Calculated properties

[SOGGA] cadmium metavanadate (CdV₂O₆) (Amm2) (remark: doubtful): directionally averaged hole effective mass (harmonic mean) = 1.914 m0
[r²SCAN] NiK₂Cl₄ (P4/mmm) (remark: doubtful): directionally averaged hole effective mass (harmonic mean) = 5.441 m0
[r²SCAN] Zn4P2IBr (I-4) (remark: doubtful): directionally averaged hole effective mass (harmonic mean) = 0.401 m0
[HSE] AlAg₂BO₄ (I4̄) (remark: doubtful): directionally averaged hole effective mass (harmonic mean) = 2.684 m0
[r2SCAN+D3(BJ)] H₂InIBr₄ (P1) (remark: doubtful): directionally averaged hole effective mass (harmonic mean) = 1.799 m0
[GGA-PBEsol] ordered Mg₀.₂Zn₀.₈S₀.₈Te₀.₂ (P1): directionally averaged hole effective mass (harmonic mean) = 0.406 m0, Voigt–Reuss–Hill shear modulus = 27.37 GPa, VRH-averaged elastic modulus E = 72.21 GPa, maximum zone-centre phonon frequency ω_max of the modelled cell = 353.2 1/cm, mixing enthalpy with respect to I4̄ Zn₅S₄Te and I4̄ Mg₅S₄Te = 9.416 meV atom⁻¹, Hill-averaged Poisson ratio = 0.319
[WC] Tl₃La₃S₃TeSe₂ (Cm): directionally averaged hole effective mass (harmonic mean) = 0.432 m0
[GGA-PBEsol] K₆OPo₂ (P3̄m1): directionally averaged hole effective mass (harmonic mean) = 0.720 m0, Voigt–Reuss–Hill shear modulus = 10.13 GPa, VRH-averaged elastic modulus E = 25.17 GPa, elastic stiffness coefficient c11 = 31.44 GPa, elastic stiffness coefficient c12 = 8.35 GPa
[r²SCAN] Nb₃KCs₂O₉ (P3m1) (remark: doubtful): directionally averaged hole effective mass (harmonic mean) = 2.014 m0
[PBEsol+D3(BJ)-ATM] TlIrHfMg (F4̄3m): directionally averaged hole effective mass (harmonic mean) = 0.480 m0, Voigt–Reuss–Hill shear modulus = 37.87 GPa, VRH-averaged elastic modulus E = 105.0 GPa, elastic stiffness coefficient c11 = 163.9 GPa, elastic stiffness coefficient c12 = 149.4 GPa
[rSCAN] SrCa2O3 (P-3m1): directionally averaged hole effective mass (harmonic mean) = 0.878 m0
[rVV10] AlGa₂Te₃ (C2/m): directionally averaged hole effective mass (harmonic mean) = 0.357 m0, Voigt–Reuss–Hill shear modulus = 14.01 GPa, VRH-averaged elastic modulus E = 35.40 GPa, Hill-averaged Poisson ratio = 0.263